DFT results

Q: What does rev-vdW-DF2 give for gaseous Er(C11H20NO2)3 (C11H20NO2 has SMILES COCCN=C(C)C=C([O-])C(C)(C)C) (from the crystal with space group P-1, 2 formula units per primitive cell)?
A: The dipole moment is 2.90 D, the mean Er-O bond length is 2.274 Å and the mean Er-N bond length is 2.454 Å.

Task: estimate the rev-vdW-DF2 result for gaseous Co(C12H20P)(acac) (C12H20P has SMILES CC(C)(C)c1ccc(C(C)(C)C)[p-]1) (from the crystal with space group P-1, 2 formula units per primitive cell).
Answer: dipole moment 2.93 D, mean Co-O bond length 1.860 Å, mean Co-P bond length 2.334 Å and mean Co-C bond length 2.083 Å

Q: What does PBE0-D3(BJ) give for gaseous Ir(hfac)3 (hfac: hexafluoroacetylacetonato)?
A: The dipole moment is 0.01 D, the HOMO energy is -7.70 eV, the theoretical HOMO-LUMO gap is 4.42 eV, the zero-point energy is 541.2 kJ/mol, the standard entropy at 298 K is 915 J/(mol K) and the harmonic wavenumber of the strongest infrared band is 1246 cm-1.

Q: What does PBE0-D3(BJ) give for gaseous SbMe?
A: The dipole moment is 0.80 D, the HOMO energy is -5.97 eV, the theoretical HOMO-LUMO gap is 3.52 eV, the zero-point energy is 92.3 kJ/mol, the standard entropy at 298 K is 264 J/(mol K) and the harmonic wavenumber of the strongest infrared band is 517 cm-1.

Q: What does rev-vdW-DF2 give for gaseous Zr2(C6H18N4Si)2(NMe2)4 (C6H18N4Si has SMILES CN(C)[Si]([N-2])(N(C)C)N(C)C) (from the crystal with space group C2/c, 2 formula units per primitive cell)?
A: The dipole moment is 0.00 D, the lowest harmonic wavenumber is 13 cm-1, the mean Zr-N bond length is 2.192 Å and the mean bridged Zr-Zr distance is 3.197 Å.

Q: What does scalar-relativistic r²SCAN give for a free pair of neutral calcium and vanadium atoms (lowest electronic state found, positive if the V end is positive)?
A: The dipole moment (1.1 Å apart) is 0.67 D, the dipole moment (1.2 Å apart) is 0.26 D, the dipole moment (1.3 Å apart) is -0.27 D, the dipole moment (1.4 Å apart) is -0.83 D, the dipole moment (1.5 Å apart) is -3.75 D and the dipole moment (1.6 Å apart) is -3.59 D.

Q: What does ωB97M-V without VV10//ωB97X-D3(BJ) give for gaseous SiMe3(SH) (name: trimethyl(sulfanyl)silane)?
A: The dipole moment is 1.77 D.

Q: What does PBE0-D3(BJ) give for gaseous GeMe2(OH)2?
A: The dipole moment is 0.78 D, the HOMO energy is -8.17 eV, the theoretical HOMO-LUMO gap is 7.74 eV, the zero-point energy is 264.9 kJ/mol, the standard entropy at 298 K is 380 J/(mol K) and the harmonic wavenumber of the strongest infrared band is 688 cm-1.